## rhombohedral K₄La₃ScTe₈ (space group No. 166)
r2SCAN+rVV10 results
average QTAIM atomic volume of K: 22.6 Å3
average QTAIM atomic volume of La: 23.6 Å3
average QTAIM atomic volume of Sc: 12.7 Å3
average QTAIM atomic volume of Te: 52.0 Å3